DFT results

1. the reaction W((CH3)3CN)2(N(CH3)2)2* → W((CH3)3CN)2(CH3NCH2)(N(CH3)2)* + H* on Si-terminated tetragonal WSi2(112): harmonic transition-state theory on RPBE//rev-vdW-DF2 log10 k_fwd (s⁻¹) at 400 °C 0.1
2. reaction Ir(C2H4)2(acac)* → Ir(C2H4)(acac)* + C2H4* on Ir(111) precovered with 15.5 Zn per nm², 1.61 nm² cell, acac: acetylacetonate: harmonic transition-state theory on rev-vdW-DF2 (remark: this method missed its lab check on clean surfaces' barriers; may be too fast, as any rise to the separated fragments isn't counted) log10 k_fwd (s⁻¹) at 200 °C 5.5, log10 k_fwd (s⁻¹) at 300 °C 7.1, log10 k_fwd (s⁻¹) at 400 °C 8.2, base-10 logarithm of the reactive sticking coefficient at 300 °C -4.3